{"compound": "MgCd3Se4", "space_group": "I-42m", "method": "DD-r²SCANH with spin-orbit coupling", "calculated band gap [eV]": 2.4}
{"compound": "ZnCo(SeO3)2", "space_group": "#4", "method": "r²SCAN+U", "volume [Å³/atom]": 15}
{"compound": "Sr2MgPoO6", "space_group": "#14", "method": "DFT (r2SCAN)", "formation energy per atom [eV atom⁻¹]": -2.3}
{"compound": "Na2MnCl6", "space_group": "R-3", "method": "r²SCAN+rVV10", "density ρ [g cm⁻³]": 2.56, "crystal binding energy relative to isolated atoms [eV atom⁻¹]": 3.14}
{"compound": "NaLiCrO4", "space_group": "I-4", "method": "DFT (PBE)", "formation energy per atom [eV atom⁻¹]": -2.0}
{"compound": "TlTmTe2", "space_group": "#194", "method": "r²SCAN+rVV10", "modulus of rigidity (G) [GPa]": 18.8, "Young modulus [GPa]": 48.2}
{"compound": "Sr2Hg2Te3F2", "space_group": "#119", "method": "DFT (r2SCAN)", "formation energy per atom [eV atom⁻¹]": -1.9}
{"compound": "PtGeSe", "space_group": "#29", "method": "r²SCANh", "formation energy per atom [eV atom⁻¹]": -0.7}
{"compound": "SrMn4Bi5", "space_group": "#194", "method": "DFT (r2SCAN)", "volume [Å³/atom]": 27}
{"compound": "CsInSn2Te6", "space_group": "P1", "method": "DFT (PBEsol)", "formation energy per atom [eV atom⁻¹]": -0.3}
{"compound": "LiMn3O4", "space_group": "C2/m", "method": "r²SCAN+U", "net spin moment [Bohr magnetons per atom]": 0.1}
{"compound": "Ac2CrMoO6", "space_group": "P21/m", "method": "r²SCAN+U", "formation energy per atom [eV atom⁻¹]": -3.1}
{"compound": "CuCrF6", "space_group": "P-1", "method": "r²SCAN+U", "formation energy per atom [eV atom⁻¹]": -2.3}
{"compound": "FeB2O3F2", "space_group": "#8", "method": "r²SCAN+U", "volume [Å³/atom]": 10}
{"compound": "MnBeAs", "space_group": "Pnma", "method": "r²SCAN+rVV10", "calculated band gap [eV]": 0.0}
{"compound": "Mg2IrH7", "space_group": "#225", "method": "hybrid DFT (HSE06)", "calculated lowest direct bandgap [eV]": 3.12}